Simulation summary

Compound, Symmetry, System, Theory, Remark, Result, observed
"initially bare Ir(100), after adsorbing 13.6 N per nm²", -, 1.18 nm² cell, rev-vdW-DF2//r2SCAN+rVV10, "a rebuilt layer, which a real surface needn't reach; r2SCAN+rVV10 missed its lab check on level shifts", work function 5.71 eV; change in work function from the unmodified surface -0.10 eV, -
α-cristobalite SiO2(101) at a hydroxyl coverage of 4.9 nm⁻² (one OH per silanol Si), -, "reaction O-Ge(OEt)3* + H2O → O-Ge(OH)(OEt)2* + EtOH (co-reactant's ligand exchange; following O-H* + Ge(OEt)4 → O-Ge(OEt)3* + EtOH; the grafted Ge is bonded to one O of the surface), cell area 1.63 nm²", RPBE//r2SCAN+rVV10, not checked against measurements, "adsorption energy before reaction (negative if bound) -0.43 eV; reaction energy (from the separated reactants to the separated products) -0.07 eV; reaction energy (from the separated reactants to the separated products, at the best site found) -0.24 eV; reaction energy (from the separated reactants to the adsorbed products, before desorption) -0.24 eV; desorption energy of the gaseous product 0.17 eV", -
single manganese atom on the (111) face of platinum, -, -, RPBE, the same calculation in r2SCAN+rVV10 missed its lab check on metal adatoms, adsorption energy from the free atom (negative if bound) -3.530 eV, -
4H-SiC, P63mc, "C on Si's site next to Si on C's site, 4H polytype, charge +1, spin 1/2, on the hexagonal site of C and the quasi-cubic site of Si, about Cs symmetry, nucleus: Si with 1 C at 1.84 Å and 3 Si at 2.21 to 2.27 Å, part of the defect and with the most spin", DFT-HSE06, -, net spin on the atom (in its Voronoi cell) 0.271 electrons; net s spin on the atom (in its PAW sphere) 0.004 electrons; net p spin on the atom (in its PAW sphere) 0.135 electrons; net d spin on the atom (in its PAW sphere) 0.011 electrons, -
C interstitial near the Al2O3/4H-SiC(0001) interface, -, "1.0 Å into the amorphous Al2O3 from interface 1, the Si face, (0001), of 4H-SiC against Al2O3, bonded to 1 O + 1 Si at charge +2, bonded to 1 Al + 1 H + 1 O + 1 Si at charge -2", HISS, one site in one model; shallow levels aren't counted; includes a wider rearrangement of the stack; the defect moves or rebonds away from this site, stable charge with the Fermi level at the VBM of 4H-SiC 2 e; stable charge with the Fermi level at the CBM of 4H-SiC -2 e, -
diamond cubic silicon, "Fd-3m, #227", "Au_Si–Cr_i pair, spin-polarized, total moment 2 μB at charge state +1 and 3 μB at charge state 0", DFT-HSE06, may be a broken-symmetry spin state; such energies were too low in their lab check, vertical emission energy if radiative (electron capture at charge +1) 0.82 eV; vertical photoionization energy (electron release from charge 0) 0.98 eV; vertical emission energy if radiative (hole capture at charge 0) 0.16 eV; vertical photoionization energy (hole release from charge +1) 0.32 eV, -
molybdenum phosphide (MoP), "P-6m2, #187", "In diffusion via vacancies, replacing phosphorus, with a phosphorus-site vacancy as its partner", PBEsol on r2SCAN geometries, the same calculation in r2SCAN missed its lab check, activation energy of diffusion at a fixed vacancy concentration 1.88 eV, -
amorphous In-Ga oxide (In:Ga = 1:5), -, "Ga atom (bonded to 5 O; 4.00 Å from the defect) at an O vacancy with one H 3.2 Å away (charge -1; as H on metal; the missing O was bonded to 3 Ga; the metals nearest to the vacant site are Ga at 1.6 Å, In at 1.8 Å, Ga at 2.1 Å, Ga at 3.1 Å and Ga at 3.4 Å)", HSE06 on r2SCAN geometries, "such values missed their lab check; a learned potential made the glass; metals trap two of the electrons, and in HSE06 such forms are almost never as stable as charge +1; the sign means little, as η is near 1", quadrupole coupling C_Q of ⁷¹Ga -12.8 MHz, -
hydroxylated α-Al2O3(0001) surface with 15.3 nm⁻² of bridging OH, -, "reaction O-H* + Y(MeCp)3 → O-Y(MeCp)2* + MeCpH (first ligand exchange), cell area 1.37 nm²", r2SCAN+rVV10, -, "calculated gap of the thin slab with its surface states (after the step, with any gaseous product gone) 3.00 eV", -
gas-phase protolysis SiH(N(CH3)2)3 + HCl → SiHCl(N(CH3)2)2 + HN(CH3)2, -, -, ωB97X-D3(BJ), -, "activation entropy at 298 K and 1 bar (from separated reactants, singlet path) -167.4 J/(mol K); zero-point contribution to the activation enthalpy (from separated reactants, singlet path) 24.2 kJ/mol", -
amorphous gallium-zinc oxide (1:1 Ga:Zn), -, "Ga atom (bonded to 4 O at 1.81 to 1.92 Å) (the 6th highest in coupling of 6 such), defect-free, melt-quenched sample 3", r2SCAN with semicore states, such values missed their lab check; a learned potential made the glass, quadrupole coupling C_Q of ⁷¹Ga -21.8 MHz, -
reaction Ni(Me-amd)2* → Ni(Me-amd)* + Me-amd* on Al/Ni-terminated NiAl(110) precovered with 11.0 H per nm², -, "1.64 nm² cell, Me-amd: N,N'-dimethylacetamidinate", RPBE//rev-vdW-DF2, "the barrier may be far too high, as the path may not begin at the reactant's lowest pose; it binds differently on the clean surface", "energy of the transition state less that on the clean surface, both relative to the gas 1.15 eV", -
monoclinic hafnium dioxide, "P2_1/c, #14", "Ti_Hf–Y_Hf pair, charge 0, spin 1/2, about C1 symmetry, nucleus: O with 1 Ti at 1.87 Å, 1 Hf at 2.13 Å and 1 Y at 2.46 Å, 2.26 Å from the atom with the most spin", DD-PBE0 on HSE06 geometries, "a lower, rearranged state exists", isotropic ¹⁷O hyperfine coupling a -37.6 MHz; axial ¹⁷O hyperfine coupling b (A∥ = a + 2b) -45.2 MHz; quadrupole coupling eQVzz/h of ¹⁷O -4.41 MHz; net spin on the atom (in its Voronoi cell) 0.280 electrons, -
W, Im-3m, "ordered alloy with Nb on 1 of 16 W sites, neutral W15Nb cell of symmetry Pm-3m", DFT-r2SCAN, -, mean lattice constant a (of the host's cell) 3.174 Å, -
H_i in amorphous InGaZnO4 generated with a cooling rate of 270 K/ps, -, independent structural model 7 with 168 atoms, DD-PBE0 + transition-state theory with r2SCAN prefactors, "a learned potential made the glass; the activation energy is too high, to judge by measurements", "log10 of the diffusivity's Arrhenius prefactor in cm²/s (charge +1, 100 to 400 °C) -0.8", -
gaseous Si(SH)4, -, name: tetrakis(sulfanyl)silane, binary-encounter-Bethe (BEB) theory on G0W0 levels//ωB97X-D3(BJ), not checked against measurements, total electron-impact ionization cross section at 70 eV 19.9 Å²; total electron-impact ionization cross section at 100 eV 18.5 Å²; total electron-impact ionization cross section at 200 eV 13.7 Å²; total electron-impact ionization cross section at 500 eV 7.58 Å²; total electron-impact ionization cross section at 1000 eV 4.48 Å², -
amorphous indium gallium zinc oxide with an atomic ratio of In:Ga:Zn = 2:1:3, -, "In atom (bonded to 5 O; 2.77 Å from the defect) at interstitial H (charge +1; as a hydroxyl; nearest metals In at 2.5 Å, In at 2.7 Å, In at 2.8 Å, Zn at 2.9 Å and Zn at 3.1 Å)", DFT-r2SCAN, "not checked against measurements; a learned potential made the glass; without the cell's charged background, about 0.2 eV higher per unit of positive charge; with the core hole its sign may differ", initial-state In 1s binding-energy shift (relative to its element's mean in the defect-free film) 0.54 eV; initial-state In 1s binding-energy shift (relative to the same atom without the defect) 0.30 eV, -
reaction [Bi(NH3)3(H2O)5]³⁺ + NH3 ⇌ [Bi(NH3)4(H2O)4]³⁺ + H2O in aqueous solution, -, -, ωB97M-V/SMD//B3LYP-D4 with no outer waters, this method missed its lab check; the method's mean absolute error on like measurements is 9.3 log units, log10 of the binding constant at 25 °C 3.5; standard Gibbs energy of reaction at 25 °C -19.9 kJ/mol, -
reaction H2O* + O* → 2 OH* on Al/Rh-terminated RhAl(110) precovered with 6.9 Al(CH3) per nm², -, supercell area of 1.01 nm², r2SCAN+rVV10//rev-vdW-DF2, "the same calculation in rev-vdW-DF2 missed its lab check on clean surfaces' barriers; an adsorbed state may be short-lived; the surface itself rearranges; the layer rearranges into a higher form than its reference, and a lower one may exist", activation barrier from the separately adsorbed reactants 0.62 eV, -
reaction SiH3CH3* → SiH2CH3* + H* on Si-terminated PtSi(011) (axes b < a < c) precovered with 15.8 Si per nm², -, supercell area of 1.58 nm², rev-vdW-DF2, this method missed its lab check on clean surfaces' barriers; the surface itself rearranges; the search may have missed a lower arrangement of the layer, activation barrier from the adsorbed reactant 0.73 eV; energy of the transition state relative to the gas-phase reactant 0.39 eV, -
anatase TiO2, I41/amd, "Be migration by the interstitial mechanism, path: the lowest for long-range travel, charge +2", DFT-r2SCAN, not checked against measurements, migration barrier 1.25 eV; migration volume (positive if pressure raises the barrier) -0.5 Å³; slope of the migration barrier with tensile biaxial strain in the (001) plane -148 meV/%; slope of the migration barrier with tensile strain under uniaxial stress along [100] (minimum over orientations) -93 meV/%; slope of the migration barrier with tensile strain under uniaxial stress along [100] (maximum over orientations) -27 meV/%, -
amorphous indium-zinc oxide (1:2 In:Zn), -, "In atom (with a share of the trapped electrons; neighbours O at 2.09, 2.09, 2.10 and 2.20 Å; nearest metal In at 2.79 Å; 5.31 Å from the defect) at interstitial H (charge -1; as a hydroxyl; nearest metals Zn at 2.3 Å, Zn at 2.4 Å, In at 2.8 Å, Zn at 3.0 Å and In at 3.0 Å)", DFT-r2SCAN, "a learned potential made the glass; it may ionize in a larger cell; metals trap two of the electrons, and in HSE06 such forms are almost never as stable as charge +1", gain of s electrons in the atom's sphere (relative to the same atom without the defect) 0.05, -
NiCl2 on the Ni/Si-terminated (111) surface of NiSi at an initial I coverage of 5.2 atoms nm⁻², -, supercell area of 1.16 nm², rev-vdW-DF2, "the layer rearranges into a higher form than its reference, and a lower one may exist; it may split as it lands", net Bader charge on the adsorbate -1.14 e; work function change on adsorption -0.05 eV; highest harmonic wavenumber of the adsorbate 293 cm-1, -
amorphous indium-zinc oxide (1:1 In:Zn), -, "Zn atom (neighbours O at 1.85, 1.93 and 2.02 Å; H at 1.86 Å; nearest metal Zn at 2.84 Å; 1.86 Å from the defect) at an O vacancy holding one H (charge +1; as H on metal; the missing O was bonded to 1 In and 3 Zn; nearest metals In at 1.8 Å, Zn at 2.1 Å, Zn at 2.3 Å, Zn at 3.1 Å and Zn at 3.3 Å)", r2SCAN ΔSCF, "not checked against measurements; a learned potential made the glass; includes a lasting rearrangement of the glass; without the cell's charged background, about 0.2 eV higher per unit of positive charge", core-level Zn 2p binding-energy shift (relative to its element's mean in the defect-free film) 0.19 eV, -
elementary step SiN(CH3)2* + H* → HN(CH3)2* + Si* on CoSi2(110) with mixed Co/Si termination, -, -, optB88-vdW//rev-vdW-DF2, "the same calculation in rev-vdW-DF2 missed its lab check; the saddle is only one stage's, and another may be higher; DFT didn't follow the whole path", activation barrier from the separately adsorbed reactants 1.13 eV, -
gallium antimonide (GaSb), "F-43m, #216", "P = 8 GPa, hydrostatic and constant", DFT-r2SCAN, -, lattice constant a 5.905 Å, "GaSb (zincblende, F-43m) at ambient pressure: a = 6.096 Å (298 K)"
"layered hexagonal ZnO with Hf donors on 2.08% of the cation sublattice and compensating metal-site vacancies on 2.08% of it, flat layers imposed", -, "fully relaxed Zn46HfO48 supercell, one special quasi-random structure", r2SCAN+rVV10, not checked against measurements, lattice constant a 3.407 Å; lattice constant c 4.490 Å, -
interstitial hydrogen in amorphous indium tungsten oxide (In:W = 14:1), -, independent structural model 6 with 156 atoms, DFT-r2SCAN, "a learned potential made the glass; the activation energy is too high, to judge by measurements on In-Ga-Zn oxides", long-range migration barrier from the deepest site (charge +1) 1.51 eV, -
ceria (cerium(IV) oxide), "Fm-3m, #225", Pt_Ce, DFT-HSE06, -, "distance from the Pt atom to its nearest neighbour, O (charge -2) 1.99 Å; displacement of the Pt atom from the lattice site (charge -2) 1.30 Å", -
the reaction CH3CH2OH* → CH2CH2OH* + H* on Rh(111) precovered with 1.9 (MeCp) per nm², -, 1.57 nm² cell, harmonic transition-state theory on rev-vdW-DF2, this method missed its lab check on clean surfaces' barriers; any barrier to entering the layer is left out, "log10 of the reaction probability per collision from the gas (300 °C, if the layer doesn't block it) -4.3", -
hydroxylated wurtzite ZnO(0001) (5.6 bridging OH/nm²), -, "C atom (bonded to 3 H and C; C-C 1.53 Å) of intact adsorbed acetylacetone (enol), θ = 0.92 nm⁻²", PBEsol ΔSCF on r2SCAN+rVV10 geometries, "the slab has an unscreened polarization field; the slab's own field lowers the top's lines by roughly 0.2 eV against the substrate's; at best metastable, as a reacted form is lower; a bond of the surface opens", "core-level C 1s binding energy (from the vacuum level of the adsorbate-free surface, calibrated to one measured line) 288.12 eV", -
wurtzite GaN, P63mc, "Cd on Ga's site next to interstitial Ga, charge 0", DFT-r2SCAN, -, Bader charge of N (one atom 3.0 Å from the defect's centre) -1.58 e; Bader charge of N (one atom 3.1 Å from the defect's centre) -1.57 e; Bader charge of Ga (one atom 3.5 Å from the defect's centre) 1.30 e; Bader charge of N (mean over 2 atoms 3.8 Å from the defect's centre) -1.61 e; Bader charge of Ga (one atom 4.3 Å from the defect's centre) 1.61 e, -